Simulation summary

compound, symmetry, case, theory, remark, highest optical phonon frequency at Γ [cm⁻¹]
Ga2AlAs3, #156, +0.8% biaxial strain in the (0001) plane, PET-OMAD-S+D3(BJ) (machine-learned potential), without LO-TO splitting, 367